Computed values

solid Ti(C6H6NO)2(OiPr)2 (C6H6NO has SMILES Cc1cccc([O-])n1), 8 formula units per primitive cell of the P21/c molecular crystal
functional: rev-vdW-DF2
average Ti–O bond length: 1.910 Å
average Ti–N bond length: 2.240 Å
shortest non-bonded O...H distance between molecules: 2.20 Å
intermolecular d_min(C···C): 3.28 Å
shortest non-bonded C...H distance between molecules: 2.79 Å
shortest non-bonded Ti...C distance between molecules: 4.13 Å